DFT results

When Rb$_4$GaBr$_5$ (No. 79) is calculated with PET-OMat-S (machine-learned potential), the cell volume per atom is 41.4 Å^3/atom.
We ran DFT (r2SCAN) on HfGe$_5$N$_8$ (No. 82) and found that its theoretical density is 6.482 g/cc, its mean nearest-neighbour (NN) spacing is 1.855 Å, its cell length a is 6.956 Å, its cell parameter along the c axis is 6.922 Å, its average bond length from Hf to its 8 closest atoms is 2.626 Å and its average bond length from Ge to its 8 closest atoms is 2.533 Å.
We ran hybrid DFT (HSE06) on Mg$_3$Sc$_2$Fe (No. 123) (remark: without LO-TO splitting) and found that its maximum zone-center phonon frequency (no LO-TO splitting) is 299 cm-1.
We ran SevenNet-0 (machine-learned potential) on FeOsRhGe (No. 216) and found that its frequency of the lowest Γ-point optical mode (negative values denote imaginary frequencies) is 15.72 cm-1.
When LiPbSb (P4/nmm) is calculated with HSE12 (remark: doubtful: the k-points may have missed a band edge, or a crossing of bands), the calculated bandgap energy is 0.58 eV.
We ran DFT (r2SCAN) on ScMg$_3$ (No. 194) and found that its calculated bandgap energy is 0.00 eV.
We ran BEEF-vdW on HfZrGa (P63/mmc) and found that its enthalpy of formation is -0.36 eV/atom.
We ran hybrid DFT (HSE06) on AgAu$_2$SF$_2$ (No. 71) and found that its average DOS within approximately ±0.4 eV of the Fermi level is 0.142 states/eV per atom and its maximum zone-centre vibrational frequency of the computational cell is 318.8 cm-1.
We ran DFT (LDA) on GaAl$_2$P$_3$ (No. 44) and found that its cell volume per atom is 20.1 Å^3/atom.
When CSi$_2$ (No. 141) is calculated with SCAN, the enthalpy of formation is 0.18 eV/atom.
We ran mBJ on ordered InAs$_{0.25}$Sb$_{0.75}$ (No. 25) (+1% biaxial strain in the (001) plane) and found that its calculated E$_g$^dir is 0.158 eV.
When ZrAuAl2 (P4/mmm) is calculated with DFT (LDA), the average DOS within approximately ±0.2 eV of the Fermi level is 0.388 states/eV per atom and the ⟨v$_F$⟩ is 6.165 10⁵ m/s.
When ScPdSn (F-43m) is calculated with hybrid DFT (HSE06), the average DOS within approximately ±0.2 eV of the Fermi level is 0.705 states/eV per atom, the ⟨v$_F$⟩ is 4.574 10⁵ m/s, the arithmetic mean of the Voigt and Reuss shear moduli is 34.16 GPa, the VRH-averaged elastic modulus E is 92.22 GPa, the c$_{11}$ is 153.4 GPa and the c$_{12}$ is 76.91 GPa.
We ran SevenNet-l3i5 (machine-learned potential) on ordered Sr$_{0.75}$Ca$_{0.25}$Ag$_2$ (No. 8) and found that its cell volume per atom is 26.0 Å^3/atom.
We ran MS0 on Li$_2$PbGeSe$_2$S$_2$ (No. 42) and found that its enthalpy of formation is -0.83 eV/atom.
We ran r2SCAN+D3(BJ)-ATM on KCuTe (No. 63) and found that its enthalpy of formation is -0.53 eV/atom.